Computed values

Calculations on Mg on In's site in bixbyite In2O3 (Ia-3) (charge +1, spin 1, on the In site with 6 O at a mean 2.19 Å, about C1 symmetry, nucleus: In with 5 O at 2.09 to 2.20 Å, 3.7 Å from the atom with the most spin) with DD-PBE0 on HSE06 geometries (remark: a lower, rearranged state exists; the isotropic part lacks core polarization) yield an indium-115 isotropic HFC constant of -82.1 MHz and an axial hyperfine parameter b for indium-115 (with A∥ = a + 2b) of 0.61 MHz.
With DD-PBE0 on HSE06 geometries, we obtain for zinc on the gallium site in InGaZnO4 (P2/m) (Ga and Zn ordered in rows, charge +1, spin 1, about Cs symmetry, nucleus: In with 6 O at 2.15 to 2.23 Å, 4.66 Å from the atom with the most spin) (remark: the isotropic part lacks core polarization) an indium-115 isotropic HFC constant of -20.3 MHz and an axial hyperfine parameter b for indium-115 (with A∥ = a + 2b) of 0.28 MHz.